DFT results

## ordered Mg0.375Zn0.25Cd0.375S (Pm)
rSCAN results
remark: doubtful: it includes the strain energy of another functional's geometry
E_f: -1.15 eV per atom

## BaAlBO3F2 (P-62c)
SevenNet-l3i5 (machine-learned potential) results
E_f: -3.20 eV per atom

## MnS2 (Pa-3)
PBEsol results
E_f: -0.61 eV per atom
expt.: MnS2 (hauserite, Pa-3): formation enthalpy = -223.8 kJ/mol (298.15 K)

## FePtNi2 (Cmmm)
LAK results
remark: doubtful: it includes the strain energy of another functional's geometry
E_f: -0.15 eV per atom

## MnFePdNi5 (Immm)
PBEsol results
E_f: -0.06 eV per atom

## FeGe2 (P4/mmm)
r2SCAN results
remark: doubtful: it includes the strain energy of another functional's geometry
E_f: 0.15 eV per atom

## Mo2Ru2CN3 (P3m1)
LDA results
remark: doubtful: it includes the strain energy of another functional's geometry
E_f: -0.16 eV per atom

## PdAuAgSn (R-3m)
r2SCAN results
remark: doubtful: it includes the strain energy of another functional's geometry
E_f: -0.14 eV per atom

## In2S3 (Imm2)
PET-MAD-S 1.6 (machine-learned potential) results
E_f: -0.74 eV per atom
expt.: In2S3 (I41/amd): formation enthalpy = -85 kcal/mol (298 K)

## In3PAs2 (Imm2)
PBEsol+D3(BJ) results
E_f: -0.15 eV per atom

## ScYO3 (R3c)
PBEsol results
E_f: -3.65 eV per atom

## W3TaSe3Te5 (Pm)
PET-OMat-S (machine-learned potential) results
remark: doubtful: it includes the strain energy of another functional's geometry
E_f: -0.27 eV per atom

## Ba2CaTi3O9 (Cmmm)
r2SCAN results
remark: doubtful: it includes the strain energy of another functional's geometry
E_f: -3.39 eV per atom

## Y2Sc2AlN5 (R3m)
PBE results
E_f: -1.57 eV per atom

## CuCl2 (Fm-3m)
PBE+D4 results
E_f: -0.13 eV per atom
expt.: CuCl2 (C2/m): formation enthalpy = -220.1 kJ/mol (298 K)

## Si3GeO8 (C2)
PBE results
remark: doubtful: it includes the strain energy of another functional's geometry
E_f: -2.47 eV per atom